We ran LDA on TiAg₂ (No. 191) and found that its elastic stiffness c13 is 64.67 GPa, its elastic stiffness c33 is 314.5 GPa, its elastic stiffness c44 is 23.85 GPa, its Poisson's ratio (Hill) is 0.357, its longitudinal sound velocity vl (polycrystalline) is 4.772 km/s and its polycrystalline transverse sound velocity is 2.253 km/s. When LuAuO₂ (No. 194) is calculated with PBEsol, the elastic stiffness c13 is 109.8 GPa, the elastic stiffness c33 is 324.0 GPa, the elastic stiffness c44 is 9.98 GPa and the Poisson's ratio (Hill) is 0.391. We ran PBEsol on ordered Ga₀.₈Al₀.₂As₀.₂P₀.₈ (No. 160) and found that its elastic stiffness c13 is 39.81 GPa, its elastic stiffness c33 is 166.1 GPa, its elastic stiffness c44 is 43.51 GPa, its Poisson's ratio (Hill) is 0.249, its Vickers hardness (empirical model) is 7.452 GPa and its longitudinal sound velocity vl (polycrystalline) is 6.038 km/s. We ran PBEsol on LaScO₂S (No. 99) and found that its elastic stiffness c13 is 71.42 GPa, its elastic stiffness c33 is 111.5 GPa, its elastic stiffness c44 is 21.35 GPa, its Poisson's ratio (Hill) is 0.329, its longitudinal sound velocity vl (polycrystalline) is 5.707 km/s and its polycrystalline transverse sound velocity is 2.880 km/s. We ran rev-vdW-DF2 on Ba₂CaSbBr₂Cl (No. 123) and found that its elastic stiffness c13 is 6.55 GPa, its elastic stiffness c33 is 77.48 GPa, its elastic stiffness c44 is 9.84 GPa, its Poisson's ratio (Hill) is 0.247, its longitudinal sound velocity vl (polycrystalline) is 3.560 km/s and its polycrystalline transverse sound velocity is 2.064 km/s. When Pd₄NiAu (No. 123) is calculated with r2SCAN, the elastic stiffness c13 is 162.1 GPa, the elastic stiffness c33 is 215.7 GPa, the elastic stiffness c44 is 72.09 GPa, the maximum site-projected spin moment is 1.117 μB, the Poisson's ratio (Hill) is 0.365 and the longitudinal sound velocity vl (polycrystalline) is 4.422 km/s. We ran PBEsol on ordered Cd₀.₇₅Zn₀.₂₅Te (No. 156) and found that its elastic stiffness c13 is 28.23 GPa, its elastic stiffness c33 is 78.32 GPa, its elastic stiffness c44 is 12.72 GPa, its Poisson's ratio (Hill) is 0.341, its longitudinal sound velocity vl (polycrystalline) is 3.285 km/s and its polycrystalline transverse sound velocity is 1.615 km/s. When CaGeTe₂ (No. 123) is calculated with LDA, the elastic stiffness c13 is 11.16 GPa, the elastic stiffness c33 is 140.5 GPa, the elastic stiffness c44 is 15.24 GPa, the Poisson's ratio (Hill) is 0.260, the longitudinal sound velocity vl (polycrystalline) is 4.150 km/s and the polycrystalline transverse sound velocity is 2.362 km/s.